First-principles data

An ordered monolayer of the carboxylic acid C12H24O2 (R-COOH → RCOO* + ½ H2, R = undecyl) on (111) face of bare aluminum was studied in optB88-vdW on rev-vdW-DF2 geometries (remark: not checked against measurements; a thicker slab binds a little more weakly; a small difference, which magnifies errors), where its ΔE_rxn per additional molecule for a coverage change from 3.63 to 4.15 nm⁻² (exothermic if negative) equals -3.4 eV and its ΔE_rxn per additional molecule for a coverage change from 4.15 to 4.84 nm⁻² (exothermic if negative) equals -3.1 eV.

An ordered monolayer of the thiol C12H26S (R-SH → RS* + ½ H2, R = dodecyl) on bare CoSi2(111), ending in a Si-Co-Si trilayer was studied in r²SCAN+rVV10 on rev-vdW-DF2 geometries (remark: not checked against measurements; a small difference, which magnifies errors), where its ΔE_rxn per additional molecule for a coverage change from 3.28 to 4.10 nm⁻² (exothermic if negative) equals -2.5 eV and its ΔE_rxn per additional molecule for a coverage change from 4.10 to 5.47 nm⁻² (exothermic if negative) equals 1.2 eV.

Within r²SCAN+rVV10 on rev-vdW-DF2 geometries, an ordered monolayer of the phosphonic acid C11H26NO3P (R-PO(OH)2 → RPO3H* + ½ H2, R = 11-aminoundecyl) on (110) face of bare tungsten (remark: not checked against measurements; a small difference, which magnifies errors) is found to have a ΔE_rxn per additional molecule for a coverage change from 3.54 to 4.04 nm⁻² (exothermic if negative) of -3.9 eV and a ΔE_rxn per additional molecule for a coverage change from 4.04 to 4.72 nm⁻² (exothermic if negative) of -5.4 eV.

An ordered monolayer of the phosphonic acid C6H7O3P (R-PO(OH)2 → RPO3H* + H*, R = phenyl, H* on a surface anion) on bare tetragonal SrTiO3(001), SrO-ended was studied in optB88-vdW on rev-vdW-DF2 geometries (remark: not checked against measurements; a small difference, which magnifies errors; at one density or more, protons moved, so the layer isn't quite the equation's product), where its ΔE_rxn per additional molecule for a coverage change from 3.30 to 4.95 nm⁻² (exothermic if negative) equals -3.0 eV.

Within r²SCAN+rVV10 on rev-vdW-DF2 geometries, an ordered monolayer of the amine C8H19N (R-NH2 → RNH2*, R = octyl) on pristine RuAl(110) (remark: not checked against measurements; r2SCAN+rVV10's magnetism here may be an artefact; a small difference, which magnifies errors) is found to have a ΔE_rxn per additional molecule for a coverage change from 3.19 to 3.99 nm⁻² (exothermic if negative) of -1.5 eV and a ΔE_rxn per additional molecule for a coverage change from 3.99 to 5.32 nm⁻² (exothermic if negative) of -1.1 eV.

An ordered monolayer of the phosphonic acid C6H6F9O3P (R-PO(OH)2 → RPO3H* + H*, R = 1H,1H,2H,2H-perfluorohexyl, H* on a surface anion) on bare TiO2(110) in the rutile structure was studied in optB88-vdW on rev-vdW-DF2 geometries (remark: not checked against measurements; sensitive to the slab's thickness; a small difference, which magnifies errors), where its ΔE_rxn per additional molecule for a coverage change from 2.09 to 2.61 nm⁻² (exothermic if negative) equals -3.1 eV.

Within BEEF-vdW on rev-vdW-DF2 geometries, an ordered monolayer of the carboxylic acid C12H24O3 (R-COOH → RCOO* + H*, R = 11-hydroxyundecyl, H* on a surface anion) on pristine GaN(10-10) (remark: not checked against measurements; a small difference, which magnifies errors) is found to have a ΔE_rxn per additional molecule for a coverage change from 2.43 to 3.04 nm⁻² (exothermic if negative) of -4.6 eV and a ΔE_rxn per additional molecule for a coverage change from 3.04 to 4.06 nm⁻² (exothermic if negative) of -2.3 eV.

An ordered monolayer of the alkene C6H12 (Si-H* + R-CH=CH2 → Si-CH2CH2R*, R = butyl) on H/Si(110) (1 ML, on-top sites) was studied in optB88-vdW on rev-vdW-DF2 geometries (remark: not checked against measurements; a small difference, which magnifies errors), where its ΔE_rxn per additional molecule for a coverage change from 3.19 to 4.79 nm⁻² (exothermic if negative) equals -1.9 eV.

Within optB88-vdW on rev-vdW-DF2 geometries, an ordered monolayer of the alcohol C12H26O (R-OH → RO* + ½ H2, R = dodecyl) on bare Pt(111) (remark: not checked against measurements; a small difference, which magnifies errors) is found to have a ΔE_rxn per additional molecule for a coverage change from 3.75 to 4.28 nm⁻² (exothermic if negative) of -0.5 eV and a ΔE_rxn per additional molecule for a coverage change from 4.28 to 5.00 nm⁻² (exothermic if negative) of -0.9 eV.

An ordered monolayer of the alcohol C12H26O (R-OH → RO* + ½ H2, R = dodecyl) on (110) face of bare tantalum was studied in BEEF-vdW on rev-vdW-DF2 geometries (remark: not checked against measurements; a small difference, which magnifies errors), where its ΔE_rxn per additional molecule for a coverage change from 3.72 to 4.35 nm⁻² (exothermic if negative) equals -3.4 eV and its ΔE_rxn per additional molecule for a coverage change from 4.35 to 5.21 nm⁻² (exothermic if negative) equals -1.6 eV.

An ordered monolayer of the thiol C10H5F17S (R-SH → RS* + H*, R = 1H,1H,2H,2H-perfluorodecyl, H* on a surface anion) on unmodified ZrO2(001) in the monoclinic phase was studied in BEEF-vdW on rev-vdW-DF2 geometries (remark: not checked against measurements; the surface may rebuild to a lower form; a small difference, which magnifies errors; at one density or more, includes a rearrangement of the surface), where its ΔE_rxn per additional molecule for a coverage change from 1.86 to 2.48 nm⁻² (exothermic if negative) equals -2.1 eV and its ΔE_rxn per additional molecule for a coverage change from 2.48 to 3.73 nm⁻² (exothermic if negative) equals -1.3 eV.

An ordered monolayer of the carboxylic acid C5H10O2 (R-COOH → RCOO* + ½ H2, R = butyl) on (110) face of bare copper was studied in rev-vdW-DF2 (remark: not checked against measurements; a thicker slab binds a little more weakly; a small difference, which magnifies errors), where its ΔE_rxn per additional molecule for a coverage change from 3.72 to 4.46 nm⁻² (exothermic if negative) equals -1.6 eV and its ΔE_rxn per additional molecule for a coverage change from 4.46 to 5.58 nm⁻² (exothermic if negative) equals -1.1 eV.

An ordered monolayer of the sulfonic acid C18H38O3S (R-SO3H → RSO3* + ½ H2, R = octadecyl) on bare TiN(100) was studied in optB88-vdW on rev-vdW-DF2 geometries (remark: not checked against measurements; a small difference, which magnifies errors), where its ΔE_rxn per additional molecule for a coverage change from 3.20 to 3.74 nm⁻² (exothermic if negative) equals -4.4 eV and its ΔE_rxn per additional molecule for a coverage change from 3.74 to 4.48 nm⁻² (exothermic if negative) equals -5.7 eV.

Within r²SCAN+rVV10 on rev-vdW-DF2 geometries, an ordered monolayer of the carboxylic acid C9H18O2 (R-COOH → RCOO* + ½ H2, R = octyl) on (110) face of bare niobium (remark: not checked against measurements; a small difference, which magnifies errors; at one density or more, a carboxylate has bent over, and binds through its carbon too) is found to have a ΔE_rxn per additional molecule for a coverage change from 3.72 to 4.34 nm⁻² (exothermic if negative) of -3.5 eV and a ΔE_rxn per additional molecule for a coverage change from 4.34 to 5.21 nm⁻² (exothermic if negative) of -2.9 eV.

Within optB88-vdW on rev-vdW-DF2 geometries, an ordered monolayer of the carboxylic acid C7H6O2 (R-COOH → RCOO* + H*, R = phenyl, H* on a surface anion) on pristine RuO2(110) (remark: not checked against measurements; r2SCAN+rVV10's magnetism here may be an artefact; a small difference, which magnifies errors; at one density or more, not every molecule is bonded to the surface; at one density or more, protons moved, so the layer isn't quite the equation's product; at one density or more, without spin, though the layer may be magnetic) is found to have a ΔE_rxn per additional molecule for a coverage change from 3.40 to 5.10 nm⁻² (exothermic if negative) of -1.5 eV.

An ordered monolayer of the carboxylic acid C5H10O2 (R-COOH → RCOO* + ½ H2, R = butyl) on bare θ-TaN(0001), ending in Ta was studied in optB88-vdW on rev-vdW-DF2 geometries (remark: not checked against measurements; the uncoated surface has a lower, rebuilt form; a small difference, which magnifies errors; at one density or more, a carboxylate has bent over, and binds through its carbon too), where its ΔE_rxn per additional molecule for a coverage change from 3.84 to 4.48 nm⁻² (exothermic if negative) equals -2.5 eV and its ΔE_rxn per additional molecule for a coverage change from 4.48 to 5.38 nm⁻² (exothermic if negative) equals -1.8 eV.

An ordered monolayer of the silanetriol C18H40O3Si (O-H* + R-Si(OH)3 → O-Si(OH)2R* + H2O, R = octadecyl) on hydroxylated monoclinic HfO2(-111) with 2.3 terminal and 2.3 bridging OH per nm² was studied in rev-vdW-DF2 (remark: not checked against measurements; the silanes aren't cross-linked; a small difference, which magnifies errors; at one density or more, protons moved, so the layer isn't quite the equation's product; at one density or more, includes a rearrangement of the surface), where its ΔE_rxn per additional molecule for a coverage change from 2.29 to 4.58 nm⁻² (exothermic if negative) equals -1.8 eV.

An ordered monolayer of the carboxylic acid C7H6O2 (R-COOH → RCOO* + ½ H2, R = phenyl) on bare ZrN(100) was studied in rev-vdW-DF2 (remark: not checked against measurements; a small difference, which magnifies errors), where its ΔE_rxn per additional molecule for a coverage change from 3.18 to 3.82 nm⁻² (exothermic if negative) equals -3.7 eV and its ΔE_rxn per additional molecule for a coverage change from 3.82 to 4.77 nm⁻² (exothermic if negative) equals -3.5 eV.

An ordered monolayer of the carboxylic acid C5H10O2 (R-COOH → RCOO* + ½ H2, R = butyl) on bare Rh(111) was studied in BEEF-vdW on rev-vdW-DF2 geometries (remark: not checked against measurements; a small difference, which magnifies errors), where its ΔE_rxn per additional molecule for a coverage change from 4.02 to 4.60 nm⁻² (exothermic if negative) equals -0.4 eV and its ΔE_rxn per additional molecule for a coverage change from 4.60 to 5.36 nm⁻² (exothermic if negative) equals -0.4 eV.

An ordered monolayer of the silanetriol C2H8O3Si (O-H* + R-Si(OH)3 → O-Si(OH)2R* + H2O, R = ethyl) on 4H-SiC(0001):OH, with a 1:1 ratio of OH to top-layer Si atoms was studied in r²SCAN+rVV10 on rev-vdW-DF2 geometries (remark: not checked against measurements; on the hexagonally stacked one of this polytype's two terraces; the silanes aren't cross-linked; a small difference, which magnifies errors), where its ΔE_rxn per additional molecule for a coverage change from 3.49 to 4.07 nm⁻² (exothermic if negative) equals 0.3 eV and its ΔE_rxn per additional molecule for a coverage change from 4.07 to 4.88 nm⁻² (exothermic if negative) equals 2.3 eV.

An ordered monolayer of the carboxylic acid C7H5F9O2 (R-COOH → RCOO* + ½ H2, R = 1H,1H,2H,2H-perfluorohexyl) on (0001) face of bare cobalt was studied in rev-vdW-DF2 (remark: not checked against measurements; a small difference, which magnifies errors), where its ΔE_rxn per additional molecule for a coverage change from 2.72 to 3.17 nm⁻² (exothermic if negative) equals -1.9 eV and its ΔE_rxn per additional molecule for a coverage change from 3.17 to 3.81 nm⁻² (exothermic if negative) equals -1.3 eV.